Computed values

DFT-r2SCAN predicts that tetragonal Cu₈As (space group #139) has a free-carrier plasma energy without interband screening of 6.27 eV, a smallest eigenvalue of the unscreened plasma frequency tensor of 6.12 eV, a lowest volume plasmon energy E_p of 13.61 eV, a plasmonic figure of merit −ε′/ε″ at 633 nm of 1.0, a solar absorptivity of the opaque material of 26 % and a daylight transmission at 10 nm thickness of 31 %.
DFT-r2SCAN predicts that orthorhombic Ag₄Zn₂Al (space group #65) has a free-carrier plasma energy without interband screening of 6.82 eV, a smallest eigenvalue of the unscreened plasma frequency tensor of 6.32 eV, a lowest volume plasmon energy E_p of 9.42 eV, a plasmonic figure of merit −ε′/ε″ at 633 nm of 0.64, a solar absorptivity of the opaque material of 25 % and a daylight transmission at 10 nm thickness of 25 %.
DFT-r2SCAN gives monoclinic Ca₂Au₂InGa₃ (space group #8) a free-carrier plasma energy without interband screening of 4.71 eV, a smallest eigenvalue of the unscreened plasma frequency tensor of 4.29 eV, a lowest volume plasmon energy E_p of 12.19 eV, a plasmonic figure of merit −ε′/ε″ at 633 nm of 0.13, a solar absorptivity of the opaque material of 39 % and a daylight transmission at 10 nm thickness of 23 %.
DFT-r2SCAN predicts that tetragonal MnNiRuZn (space group #99) has a free-carrier plasma energy without interband screening of 3.90 eV, a smallest eigenvalue of the unscreened plasma frequency tensor of 2.95 eV, a lowest volume plasmon energy E_p of 13.24 eV, a solar absorptivity of the opaque material of 41 %, a daylight transmission at 10 nm thickness of 17 % and a width of the energy range where the principal components of Re ε differ in sign of 0.00 eV.
DFT-r2SCAN predicts that tetragonal Hf₄AlSn (space group #97) has a free-carrier plasma energy without interband screening of 3.39 eV, a smallest eigenvalue of the unscreened plasma frequency tensor of 2.80 eV, a lowest volume plasmon energy E_p of 16.15 eV, a solar absorptivity of the opaque material of 48 %, a daylight transmission at 10 nm thickness of 28 % and a width of the energy range where the principal components of Re ε differ in sign of 0.00 eV.
DFT-r2SCAN predicts that BaZnGa (space group P-6m2) has a free-carrier plasma energy without interband screening of 4.29 eV, a smallest eigenvalue of the unscreened plasma frequency tensor of 2.01 eV, a lowest volume plasmon energy E_p of 9.62 eV, a plasmonic figure of merit −ε′/ε″ at 633 nm of 0.74, a solar absorptivity of the opaque material of 43 % and a daylight transmission at 10 nm thickness of 50 %.
DFT-r2SCAN predicts that tetragonal Mg₄CuAg₃ (space group #123) has a free-carrier plasma energy without interband screening of 8.37 eV, a smallest eigenvalue of the unscreened plasma frequency tensor of 8.20 eV, a lowest volume plasmon energy E_p of 8.76 eV, a plasmonic figure of merit −ε′/ε″ at 633 nm of 0.62, a solar absorptivity of the opaque material of 18 % and a daylight transmission at 10 nm thickness of 20 %.
DFT-r2SCAN predicts that tetragonal Ba₂AgZn₄Ge₃ (space group #115) has a free-carrier plasma energy without interband screening of 3.24 eV, a smallest eigenvalue of the unscreened plasma frequency tensor of 2.60 eV, a lowest volume plasmon energy E_p of 11.68 eV, a solar absorptivity of the opaque material of 46 %, a daylight transmission at 10 nm thickness of 19 % and a width of the energy range where the principal components of Re ε differ in sign of 0.02 eV.
DFT-r2SCAN gives Pd7InSe2 (space group I4/mmm) a free-carrier plasma energy without interband screening of 3.38 eV, a smallest eigenvalue of the unscreened plasma frequency tensor of 3.30 eV, a plasmonic figure of merit −ε′/ε″ at 633 nm of 0.42, a solar absorptivity of the opaque material of 39 %, a daylight transmission at 10 nm thickness of 28 % and a width of the energy range where the principal components of Re ε differ in sign of 0.00 eV.
DFT-r2SCAN gives hexagonal MgTi₄SnC₂ (space group #187) a free-carrier plasma energy without interband screening of 3.31 eV, a smallest eigenvalue of the unscreened plasma frequency tensor of 1.37 eV, a lowest volume plasmon energy E_p of 15.89 eV, a plasmonic figure of merit −ε′/ε″ at 633 nm of 0.00, a solar absorptivity of the opaque material of 47 % and a daylight transmission at 10 nm thickness of 31 %.
DFT-r2SCAN predicts that tetragonal SrAg₄Al₄ (space group #87) has a free-carrier plasma energy without interband screening of 3.39 eV, a smallest eigenvalue of the unscreened plasma frequency tensor of 2.88 eV, a lowest volume plasmon energy E_p of 11.07 eV, a plasmonic figure of merit −ε′/ε″ at 633 nm of 0.10, a solar absorptivity of the opaque material of 39 % and a daylight transmission at 10 nm thickness of 17 %.
DFT-r2SCAN gives Ba2Rh3PtSb4 (space group P-4m2) a free-carrier plasma energy without interband screening of 4.03 eV, a smallest eigenvalue of the unscreened plasma frequency tensor of 2.45 eV, a lowest volume plasmon energy E_p of 12.64 eV, a plasmonic figure of merit −ε′/ε″ at 633 nm of 0.13, a solar absorptivity of the opaque material of 44 % and a daylight transmission at 10 nm thickness of 44 %.